Relaxed structures from a DFT study of Ta on Si's site at the Si core of the Lomer edge dislocation in SiC (F-43m)

They can include metastable forms and reference structures, such as a clean host or a free molecule. Learned potentials proposed many of the starting structures, and made any amorphous part.

The defect in the dipole's cell (C280Si279Ta, net moment 0.9 μB), relaxed in r2SCAN:
560
Lattice="15.3561 -15.482 -1.5404 15.3562 15.482 1.5401 0 0 12.3218" pbc="T T T"
Si 15.314 -13.82 0
C 13.916 -12.653 0
C 16.969 -12.723 0
Si 15.75 -9.397 0
Si 18.83 -9.44 0.001
Si 12.74 -9.322 -0.001
Si 9.729 -9.212 0
C 20.432 -8.352 0
C 14.277 -8.265 0
C 17.314 -8.304 0.001
C 8.187 -8.195 0
C 11.27 -8.208 -0.001
Si 6.623 -5.193 0.034
Si 9.753 -5.193 0.034
Si 12.745 -5.075 0.004
Si 15.739 -4.991 0.002
Si 18.824 -4.95 0.001
Si 21.966 -4.882 0.001
Si 25.118 -4.881 0
C 5.18 -4.058 0.006
C 11.196 -4.058 0.006
C 14.168 -3.908 0.002
C 17.218 -3.861 0.001
C 20.341 -3.792 0.001
C 26.746 -3.79 0
C 23.543 -3.693 0
Si 7.04 -1.005 0.042
Si 9.34 -1.005 0.043
Si 4.17 -0.674 0.004
Si 12.209 -0.673 0.004
Si 1.121 -0.582 0.001
Si 15.256 -0.583 0.001
Si 18.357 -0.519 0.001
Si 28.73 -0.517 0
Si 21.549 -0.369 0.001
Si 25.535 -0.368 0
C 8.188 -4.255 0.166
C 15.067 -14.906 1.54
Si 14.075 -11.566 1.54
Si 17.124 -11.629 1.541
C 18.759 -10.557 1.541
C 15.664 -10.489 1.541
C 12.678 -10.377 1.539
Si 8.188 -7.197 1.548
Si 11.286 -7.204 1.55
Si 14.293 -7.198 1.542
Si 17.329 -7.192 1.541
Si 20.436 -7.2 1.541
Si 23.542 -7.204 1.54
C 12.779 -6.121 1.543
C 15.79 -6.083 1.541
C 18.868 -6.075 1.541
C 21.989 -6.035 1.541
Si 14.048 -2.822 1.542
Si 17.1 -2.759 1.541
Si 20.256 -2.667 1.541
Si 26.828 -2.667 1.54
Si 23.54 -2.537 1.541
C 3.929 -1.757 1.542
C 12.448 -1.757 1.542
C 15.468 -1.671 1.541
C 18.562 -1.613 1.541
C 28.527 -1.611 1.54
C 21.773 -1.482 1.541
C 25.315 -1.481 1.54
Si 6.235 1.454 1.549
Si 10.145 1.452 1.549
Si 3.048 1.602 1.542
Si 13.329 1.601 1.541
Si 16.416 1.66 1.541
Si 19.435 1.755 1.54
Si 27.649 1.756 1.54
Si 22.253 2.081 1.541
Si 24.831 2.082 1.54
C 8.186 2.417 1.542
C 4.778 2.663 1.542
C 11.598 2.664 1.541
C 14.762 2.76 1.539
C 17.814 2.829 1.54
C 20.7 3.046 1.54
C 26.386 3.046 1.54
C 23.542 3.319 1.54
Si 6.623 5.949 1.541
Si 9.751 5.949 1.54
Si 12.9 6.041 1.54
Si 15.98 6.084 1.54
Si 18.989 6.158 1.539
Si 22 6.27 1.54
C 8.187 7.113 1.54
C 11.298 7.132 1.54
C 14.416 7.18 1.54
C 17.454 7.218 1.54
C 20.46 7.274 1.539
Si 18.988 10.406 1.544
Si 12.906 10.533 1.54
Si 15.994 10.491 1.541
C 14.515 11.622 1.54
C 17.565 11.576 1.541
C 6.629 -6.202 1.561
C 9.746 -6.202 1.561
Si 8.189 -3.163 1.611
Si 5.247 -3.012 1.55
Si 11.131 -3.012 1.55
C 6.771 -2.042 1.555
C 9.606 -2.042 1.555
Si 15.314 -13.82 3.08
C 13.917 -12.654 3.08
C 16.969 -12.723 3.081
Si 15.751 -9.397 3.081
Si 18.83 -9.439 3.081
Si 12.744 -9.328 3.083
Si 9.731 -9.217 3.082
C 20.432 -8.351 3.081
C 14.278 -8.267 3.081
C 17.315 -8.304 3.081
C 8.187 -8.206 3.084
C 11.276 -8.221 3.085
Si 6.646 -5.17 3.091
Si 9.731 -5.17 3.091
Si 12.74 -5.073 3.083
Si 15.737 -4.989 3.082
Si 18.823 -4.949 3.081
Si 21.966 -4.882 3.081
Si 25.118 -4.881 3.081
C 8.188 -4.186 3.111
C 5.18 -4.061 3.083
C 11.196 -4.061 3.083
C 14.165 -3.907 3.081
C 17.217 -3.861 3.081
C 20.34 -3.792 3.081
C 26.747 -3.79 3.081
C 23.543 -3.693 3.081
Si 7.038 -1.022 3.093
Si 9.341 -1.022 3.093
Si 4.175 -0.671 3.083
Si 12.204 -0.671 3.082
Si 1.123 -0.582 3.081
Si 15.254 -0.582 3.081
Si 18.356 -0.519 3.081
Si 28.731 -0.517 3.08
Si 21.549 -0.369 3.081
Si 25.535 -0.368 3.081
C 5.895 0.386 3.083
C 10.482 0.386 3.082
C 2.798 0.517 3.081
C 13.58 0.518 3.08
C 16.666 0.576 3.08
C 19.761 0.672 3.08
C 27.327 0.673 3.08
C 22.724 1.066 3.081
C 24.361 1.066 3.081
Si 8.187 3.59 3.082
Si 4.907 3.771 3.082
Si 11.468 3.771 3.081
Si 14.606 3.853 3.08
Si 17.653 3.915 3.08
Si 20.606 4.095 3.08
Si 26.479 4.096 3.08
Si 23.542 4.282 3.08
C 6.596 4.787 3.081
C 9.778 4.787 3.08
C 12.971 4.926 3.08
C 16.066 4.994 3.08
C 19.052 5.106 3.079
C 22.012 5.266 3.08
C 25.073 5.266 3.08
Si 11.293 8.282 3.08
Si 14.402 8.29 3.08
Si 17.438 8.283 3.082
Si 20.445 8.278 3.09
C 9.742 9.448 3.081
C 12.863 9.409 3.08
C 15.942 9.4 3.081
C 18.952 9.362 3.083
Si 14.632 12.723 3.081
Si 17.686 12.661 3.082
C 16.266 13.812 3.081
C 15.067 -14.905 4.621
Si 14.078 -11.569 4.621
Si 17.125 -11.629 4.621
C 18.76 -10.558 4.621
C 15.665 -10.49 4.621
C 12.681 -10.382 4.621
Si 8.188 -7.195 4.621
Si 11.279 -7.197 4.621
Si 14.291 -7.198 4.621
Si 17.328 -7.191 4.622
Si 20.436 -7.2 4.621
Si 23.542 -7.204 4.621
C 6.637 -6.19 4.621
C 9.737 -6.19 4.621
C 12.778 -6.121 4.621
C 15.789 -6.083 4.622
C 18.868 -6.075 4.622
C 21.988 -6.035 4.621
Si 8.189 -3.168 4.621
Si 5.25 -3.013 4.621
Si 11.129 -3.013 4.621
Si 14.046 -2.821 4.621
Si 17.099 -2.758 4.622
Si 20.256 -2.667 4.622
Si 26.829 -2.667 4.621
Si 23.54 -2.537 4.621
C 6.771 -2.044 4.62
C 9.606 -2.044 4.621
C 3.93 -1.757 4.621
C 12.448 -1.757 4.621
C 15.467 -1.671 4.621
C 18.562 -1.613 4.621
C 28.528 -1.611 4.621
C 21.772 -1.482 4.621
C 25.315 -1.48 4.621
Si 6.235 1.449 4.621
Si 10.145 1.448 4.62
Si 3.048 1.602 4.621
Si 13.329 1.601 4.62
Si 16.416 1.66 4.62
Si 19.435 1.754 4.621
Si 27.649 1.756 4.62
Si 22.252 2.081 4.621
Si 24.831 2.082 4.62
C 8.186 2.417 4.62
C 4.778 2.662 4.621
C 11.597 2.663 4.62
C 14.762 2.76 4.62
C 17.813 2.828 4.62
C 20.699 3.045 4.62
C 26.386 3.045 4.62
C 23.542 3.319 4.62
Si 9.752 5.949 4.62
Si 6.622 5.95 4.621
Si 12.9 6.042 4.62
Si 15.979 6.083 4.621
Si 18.985 6.152 4.623
Si 21.998 6.265 4.623
C 8.187 7.113 4.621
C 11.298 7.132 4.62
C 14.416 7.18 4.62
C 17.452 7.216 4.621
C 20.454 7.262 4.625
Si 18.993 10.408 4.623
Si 12.907 10.533 4.621
Si 15.996 10.493 4.621
C 14.516 11.623 4.621
C 17.567 11.576 4.621
C 8.188 -4.186 6.131
Si 7.037 -1.022 6.148
Si 9.341 -1.022 6.149
Si 15.314 -13.82 6.161
C 13.917 -12.654 6.162
C 16.969 -12.723 6.161
Si 15.752 -9.398 6.161
Si 18.83 -9.44 6.162
Si 12.745 -9.328 6.159
Si 9.731 -9.217 6.16
C 20.433 -8.352 6.161
C 14.278 -8.267 6.161
C 17.315 -8.304 6.162
C 8.187 -8.206 6.158
C 11.276 -8.221 6.157
Si 6.646 -5.17 6.151
Si 9.731 -5.17 6.151
Si 12.74 -5.073 6.159
Si 15.736 -4.989 6.161
Si 18.823 -4.949 6.162
Si 21.966 -4.882 6.162
Si 25.118 -4.881 6.161
C 5.18 -4.061 6.159
C 11.196 -4.061 6.159
C 14.165 -3.907 6.161
C 17.217 -3.861 6.162
C 20.34 -3.792 6.162
C 26.747 -3.79 6.161
C 23.543 -3.693 6.161
Si 4.175 -0.671 6.159
Si 12.204 -0.671 6.159
Si 1.123 -0.581 6.161
Si 15.254 -0.582 6.161
Si 18.356 -0.518 6.162
Si 28.731 -0.516 6.161
Si 21.549 -0.369 6.162
Si 25.535 -0.368 6.161
C 5.895 0.386 6.159
C 10.483 0.386 6.158
C 2.798 0.518 6.161
C 13.58 0.518 6.16
C 16.666 0.576 6.161
C 19.761 0.672 6.161
C 27.327 0.673 6.161
C 22.724 1.067 6.162
C 24.361 1.067 6.161
Si 8.187 3.59 6.159
Si 4.907 3.771 6.16
Si 11.468 3.771 6.159
Si 14.605 3.852 6.16
Si 17.651 3.912 6.161
Si 20.604 4.092 6.161
Si 26.48 4.093 6.161
Si 23.542 4.28 6.161
C 6.596 4.787 6.161
C 9.778 4.787 6.16
C 12.971 4.926 6.16
C 16.064 4.993 6.16
C 19.049 5.1 6.161
C 22.011 5.262 6.161
C 25.074 5.262 6.161
Si 11.293 8.282 6.161
Si 14.402 8.29 6.161
Si 17.44 8.284 6.161
Si 20.452 8.284 6.161
C 9.742 9.448 6.161
C 12.863 9.409 6.161
C 15.943 9.4 6.161
C 18.953 9.361 6.161
Si 14.633 12.724 6.161
Si 17.688 12.662 6.161
C 16.267 13.813 6.161
Si 8.189 -3.163 7.631
C 15.067 -14.905 7.702
Si 14.076 -11.566 7.702
Si 17.125 -11.629 7.702
C 18.76 -10.559 7.702
C 15.665 -10.489 7.702
C 12.678 -10.377 7.703
Si 8.187 -7.198 7.694
Si 11.286 -7.204 7.692
Si 14.293 -7.198 7.701
Si 17.329 -7.192 7.702
Si 20.436 -7.201 7.702
Si 23.542 -7.204 7.701
C 6.629 -6.202 7.68
C 9.746 -6.202 7.681
C 12.779 -6.121 7.7
C 15.79 -6.083 7.701
C 18.869 -6.075 7.702
C 21.989 -6.035 7.702
Si 5.247 -3.012 7.691
Si 11.131 -3.012 7.691
Si 14.047 -2.821 7.7
Si 17.1 -2.759 7.702
Si 20.256 -2.667 7.702
Si 26.828 -2.667 7.701
Si 23.54 -2.537 7.702
C 6.771 -2.042 7.686
C 9.606 -2.042 7.686
C 3.929 -1.757 7.7
C 12.448 -1.757 7.7
C 15.468 -1.671 7.701
C 18.562 -1.613 7.702
C 28.527 -1.611 7.701
C 21.773 -1.482 7.702
C 25.315 -1.48 7.701
Si 6.236 1.454 7.692
Si 10.145 1.452 7.692
Si 3.048 1.602 7.7
Si 13.329 1.601 7.7
Si 16.416 1.66 7.702
Si 19.435 1.754 7.702
Si 27.649 1.756 7.702
Si 22.252 2.081 7.702
Si 24.831 2.082 7.702
C 8.186 2.417 7.699
C 4.778 2.662 7.7
C 11.598 2.664 7.698
C 14.762 2.76 7.701
C 17.813 2.828 7.702
C 20.699 3.045 7.703
C 26.386 3.045 7.702
C 23.542 3.319 7.703
Si 6.623 5.949 7.701
Si 9.751 5.949 7.701
Si 12.9 6.041 7.7
Si 15.978 6.083 7.701
Si 18.985 6.152 7.7
Si 21.998 6.265 7.7
C 8.187 7.113 7.701
C 11.297 7.132 7.701
C 14.415 7.179 7.701
C 17.452 7.216 7.701
C 20.453 7.262 7.697
Si 18.993 10.408 7.699
Si 12.907 10.533 7.701
Si 15.996 10.493 7.701
C 14.516 11.623 7.701
C 17.567 11.576 7.701
C 8.188 -4.255 9.076
Si 15.314 -13.82 9.242
C 13.916 -12.653 9.242
C 16.969 -12.724 9.242
Si 15.75 -9.397 9.242
Si 18.83 -9.44 9.242
Si 12.74 -9.323 9.243
Si 9.729 -9.212 9.242
C 20.432 -8.352 9.242
C 14.277 -8.265 9.242
C 17.314 -8.304 9.242
C 8.187 -8.195 9.242
C 11.27 -8.208 9.243
Si 6.623 -5.193 9.208
Si 9.753 -5.192 9.207
Si 12.745 -5.075 9.238
Si 15.739 -4.991 9.241
Si 18.824 -4.95 9.242
Si 21.966 -4.882 9.242
Si 25.118 -4.881 9.241
C 5.18 -4.058 9.236
C 11.196 -4.058 9.236
C 14.168 -3.908 9.241
C 17.218 -3.861 9.242
C 20.341 -3.792 9.242
C 26.746 -3.79 9.241
C 23.543 -3.693 9.242
Si 7.04 -1.005 9.199
Si 9.339 -1.004 9.199
Si 4.17 -0.674 9.238
Si 12.209 -0.673 9.238
Si 1.121 -0.582 9.241
Si 15.256 -0.583 9.241
Si 18.357 -0.519 9.242
Si 28.73 -0.517 9.242
Si 21.549 -0.369 9.242
Si 25.535 -0.368 9.242
C 5.893 0.393 9.235
C 10.485 0.393 9.234
C 2.798 0.517 9.242
C 13.58 0.518 9.241
C 16.666 0.576 9.242
C 19.761 0.672 9.242
C 27.326 0.673 9.242
C 22.724 1.066 9.242
C 24.361 1.066 9.242
Si 8.187 3.589 9.24
Si 4.908 3.769 9.242
Si 11.467 3.769 9.24
Si 14.605 3.852 9.241
Si 17.653 3.915 9.242
Si 20.605 4.095 9.243
Si 26.479 4.096 9.242
Si 23.542 4.283 9.242
C 6.596 4.786 9.242
C 9.777 4.786 9.241
C 12.97 4.925 9.241
C 16.065 4.994 9.241
C 19.051 5.105 9.243
C 22.012 5.266 9.243
C 25.073 5.266 9.243
Si 11.293 8.281 9.241
Si 14.402 8.29 9.241
Si 17.438 8.283 9.24
Si 20.445 8.278 9.232
C 9.742 9.448 9.241
C 12.862 9.408 9.241
C 15.942 9.4 9.241
C 18.952 9.362 9.239
Si 14.632 12.724 9.241
Si 17.686 12.661 9.24
C 16.266 13.813 9.241
C 15.066 -14.905 10.782
Si 14.075 -11.566 10.782
Si 17.125 -11.629 10.782
C 18.76 -10.559 10.782
C 15.664 -10.489 10.782
C 12.677 -10.376 10.782
Si 8.188 -7.187 10.782
Si 11.277 -7.188 10.782
Si 14.291 -7.197 10.782
Si 17.328 -7.192 10.782
Si 20.436 -7.201 10.782
Si 23.542 -7.204 10.782
C 6.647 -6.163 10.782
C 9.728 -6.163 10.782
C 12.777 -6.116 10.782
C 15.789 -6.083 10.782
C 18.868 -6.075 10.782
C 21.989 -6.036 10.782
Ta 8.191 -3.228 10.782
Si 5.217 -3.027 10.782
Si 11.162 -3.027 10.782
Si 14.059 -2.825 10.782
Si 17.103 -2.759 10.783
Si 20.257 -2.667 10.783
Si 26.827 -2.667 10.782
Si 23.54 -2.537 10.782
C 6.7 -1.96 10.781
C 9.679 -1.959 10.782
C 3.916 -1.758 10.782
C 12.462 -1.758 10.782
C 15.473 -1.671 10.782
C 18.564 -1.613 10.782
C 28.526 -1.611 10.782
C 21.773 -1.482 10.782
C 25.314 -1.481 10.782
Si 6.239 1.449 10.782
Si 10.141 1.447 10.781
Si 3.048 1.602 10.782
Si 13.329 1.6 10.781
Si 16.416 1.66 10.782
Si 19.435 1.755 10.782
Si 27.649 1.756 10.782
Si 22.252 2.081 10.782
Si 24.831 2.082 10.782
C 8.186 2.414 10.781
C 4.781 2.659 10.782
C 11.595 2.66 10.781
C 14.761 2.76 10.781
C 17.813 2.829 10.782
C 20.699 3.046 10.783
C 26.386 3.046 10.782
C 23.542 3.319 10.782
Si 6.623 5.949 10.782
Si 9.751 5.948 10.781
Si 12.9 6.041 10.781
Si 15.98 6.084 10.781
Si 18.989 6.158 10.783
Si 22 6.27 10.782
C 8.187 7.113 10.782
C 11.298 7.131 10.781
C 14.416 7.179 10.781
C 17.453 7.218 10.782
C 20.46 7.274 10.783
Si 18.988 10.406 10.778
Si 12.906 10.533 10.781
Si 15.993 10.491 10.781
C 14.515 11.623 10.781
C 17.565 11.576 10.781
C 5.893 0.392 12.329
C 10.485 0.393 12.329
C 2.798 0.517 12.322
C 13.58 0.518 12.321
C 16.666 0.576 12.322
C 19.761 0.672 12.322
C 27.326 0.673 12.322
C 22.724 1.066 12.322
C 24.361 1.066 12.322
Si 8.187 3.589 12.323
Si 4.908 3.769 12.323
Si 11.467 3.769 12.321
Si 14.606 3.853 12.321
Si 17.654 3.915 12.322
Si 20.606 4.095 12.322
Si 26.478 4.096 12.322
Si 23.542 4.283 12.322
C 6.596 4.786 12.322
C 9.777 4.786 12.321
C 12.97 4.925 12.321
C 16.066 4.994 12.321
C 19.052 5.106 12.322
C 22.012 5.267 12.322
C 25.073 5.267 12.322
Si 11.293 8.281 12.322
Si 14.402 8.29 12.321
Si 17.44 8.284 12.322
Si 20.454 8.293 12.322
C 9.742 9.448 12.322
C 12.863 9.408 12.322
C 15.943 9.401 12.322
C 18.954 9.366 12.322
Si 14.629 12.723 12.322
Si 17.675 12.657 12.322
C 16.261 13.813 12.322
